Crystal & Case & Method & Remark & IAO-derived net atomic charge q(N) in the ground state [e] \\
\hline
Al2O3/Al0.25Ga0.75N(0001) & N atom (bonded to 2 Al at 1.93 to 2.10 Å and 2 Ga at 1.93 to 1.96 Å; 3.2 Å from the defect's centre; 0.8 Å into the Al0.25Ga0.75N from the interface at the N face (000-1) of Al0.25Ga0.75N) at an N dangling bond (backed by three Al) (charge -1; 1.3 Å into the Al0.25Ga0.75N from the interface at the N face (000-1) of Al0.25Ga0.75N) in a stack & HSE06 & one small model of the interface; the glass has partly ordered & -0.92 \\